DFT results

1. MnCd$_2$In$_4$Pb$_2$ (Immm, no. 71): r2SCAN magnetization M 0.00 Bohr magnetons per atom